DFT results

| Crystal | System | Method | Remark | Adsorption energy (negative if bound) [eV] |
|---|---|---|---|---|
| N2O adsorbed on amorphous SiO2 with 4.1 Si-CH3 per nm² | coverage 0.69 per nm², intact | RPBE-D3//r2SCAN+rVV10 | not checked against measurements; one small patch, and a learned potential made the glass | -0.30 |